Computed values

Crystal & Symmetry & Case & Theory & Remark & Surface energy [J/m^2] \\
\hline
ScO(11-20) surface & R-3m, No. 166 & 8.2 Å thick film & DFT (PBEsol) & - & 1.19 \\
CaAuAl$_2$(001) surface & Cmcm, No. 63 & 3.5 Å thick film & DFT (PBEsol) & - & 1.36 \\
Si$_2$C(110) surface & I4$_1$/amd, No. 141 & 6.9 Å thick film & r2SCAN meta-GGA & doubtful: the reference from which the result counts may be unsound & 2.10 \\
Ti$_2$Al$_3$(110) surface & P4/m, No. 83 & 4.4 Å thick film & DFT (PBEsol) & - & 2.33 \\
NiTi$_2$O$_5$(001) surface & Cmcm, No. 63 & 14.8 Å thick film & HSE06 hybrid DFT & - & 1.26 \\
Cu$_2$In$_2$Sb(110) surface & C2/m, No. 12 & 10.5 Å thick film & PET-MAD-S 1.6 (machine-learned potential) & - & 0.28 \\
In$_3$Ga$_2$As$_4$Sb(11-20) surface & R3m, No. 160 & 8.5 Å thick film & PET-OMat-S (machine-learned potential) & - & 0.37 \\
Y5N & R-3m & (11-20) surface, 6.9 Å film & DFT (PBEsol) & - & 1.26 \\
In$_2$GaP$_2$As(100) surface & I-4m2, No. 119 & 4.1 Å thick film & DFT-LDA & doubtful: it includes the strain energy of another functional's geometry & 0.67 \\
ZrMo$_2$SiC$_4$(11-20) surface & P3m1, No. 156 & 6.8 Å thick film & HSE06 hybrid DFT & doubtful: it includes the strain energy of another functional's geometry & 2.08 \\
BaSi2 & C2/m & (010) surface, 8.3 Å film & PET-MAD-S 1.6 (machine-learned potential) & - & 0.61 \\
Sc$_3$NiC$_4$(100) surface & Immm, No. 71 & 5.1 Å thick film & DFT (PBEsol) & - & 2.39 \\